DFT results

Q: What does GGA-PBEsol give for Na4Au2SbAs in Amm2 (+1.5% biaxial strain in the (100) plane, other dimensions held)?
A: The hole effective mass (harmonic mean over directions) is 0.292 m_0.

Q: What does vdW-DF2 give for an ultrathin sheet of MnSb2Se2Te2?
A: The hole effective mass (harmonic mean over directions) is 0.327 m_0 and the maximum spin magnetic moment on a single atom is 4.484 μB.

Q: What does PBEsol+D3 give for ordered NaBiS1.5Te0.5 in Cm?
A: The hole effective mass (harmonic mean over directions) is 0.714 m_0.

Q: What does GGA-PBE give for Ga3Al3P5As in Pmm2?
A: The hole effective mass (harmonic mean over directions) is 0.272 m_0.